First-principles data

crystal & symmetry & functional & result \\
\hline
intermetallic Y2RhAgGa4 & #38 & DFT-r2SCAN & 4d-projected local density of states at the Fermi level per eV per yttrium atom 0.65; 4d-projected local density of states at the Fermi level per eV per rhodium atom 0.45; 4d-projected local density of states at the Fermi level per eV per silver atom 0.062; 4s-projected local density of states at the Fermi level per eV per gallium atom 0.027; 4p-projected local density of states at the Fermi level per eV per gallium atom 0.27 \\
potassium lithium indium chloride KLiInCl3 & #11 & r²SCAN+rVV10 shifted to the HSE06 gap & direct absorption edge (α = 1 μm⁻¹) 4.03 eV; theoretical offset of the absorption onset above the band gap 0.17 eV; direct absorption edge (α = 10 μm⁻¹) 4.06 eV; α_direct at λ = 589 nm 0.00 per μm; maximum theoretical PV efficiency for a 0.5-micrometer-thick absorber (direct absorption only) 0.0 % \\
SZO & #148 & DFT-r2SCAN & bulk modulus divided by modulus of rigidity 2.39; compressional wave velocity 6.22 km s⁻¹; S-wave velocity VS 3.22 km s⁻¹; Debye velocity 3.61 km s⁻¹; T_Debye 436 K; κ_min 1.2 W m⁻¹ K⁻¹ \\
intermetallic BaMgIn2Sn & #44 & DFT-r2SCAN & total DOS at the Fermi energy calculated with SOC 0.25 per eV per atom \\
NH4MnF3 & Pnma & r²SCAN+U & formation energy per atom -1.63 eV atom⁻¹ \\
intermetallic TiNbPdZn & #99 & DFT-r2SCAN & cell volume per atom 15.8 Å³ per atom \\
ordered Pd3Sn0.75Si0.25 & #123 & DFT-r2SCAN & electric field gradient (EFG) Vzz at silicon nuclei -0.56 ×10²¹ V/m²; η of the EFG at Si 0.00 \\
Cs3AcU2Te6 & C2/m & r²SCAN+rVV10 & Cs 5p electron count per atom (filled states) 6.0; cesium 5p band centre (filled states only, valence band top at zero) -9.68 eV; Ac 6d electron count per atom (filled states) 1.8; Ac 5f electron count per atom (filled states) 0.4; actinium 5f band centre (filled states only, valence band top at zero) -3.51 eV; U 6d electron count per atom (filled states) 1.9 \\
ordered TiRhCuIn0.5Al0.5 & #115 & DFT-r2SCAN & bulk modulus 168 GPa \\
cobalt disulfide & #12 & DFT-r2SCAN & intraband plasma frequency 1.78 eV; square root of the mean-square Fermi velocity 2.96 ×10⁵ m/s; resistivity–mean free path product (ρλ) 49.4 ×10⁻¹⁶ Ω m²; ωp,min 0.84 eV; maximum plasma energy ħω_p 2.57 eV; ρ × λ (best axis) 24.3 ×10⁻¹⁶ Ω m² \\
intermetallic AgZn3Ga12 & #12 & DFT-r2SCAN & cell volume per atom 17.6 Å³ per atom \\
lanthanum magnesium platinum silicide LaMg2PtSi & #107 & DFT-r2SCAN & imaginary part of the dielectric constant due to interband transitions at 3 eV 11; imaginary part of the dielectric constant due to interband transitions at 5 eV 7.1 \\
cesium thallium strontium bromide Cs3Tl3SrBr8 & #166 & r²SCAN+rVV10 & formation energy per atom -1.64 eV atom⁻¹ \\
barium iridium oxide Ba2IrO4 & #123 & DFT-r2SCAN & electric field gradient (EFG) Vzz at barium nuclei 8.61 ×10²¹ V/m²; η of the EFG at Ba 0.33; absolute value of the nuclear quadrupole coupling constant of barium 49.1 MHz; position of the highest-frequency peak in the barium NQR spectrum 25.0 MHz; electric field gradient (EFG) Vzz at oxygen nuclei -5.74 ×10²¹ V/m²; η of the EFG at O 0.19 \\
gallium niobium telluride GaNb2Te4 & #12 & r²SCAN+rVV10 & (ρλ)_max (worst transport axis) 84.5 ×10⁻¹⁶ Ω m² \\
US4Cl & #2 & r²SCAN+rVV10 & magnetic moment 0.00 μB/atom \\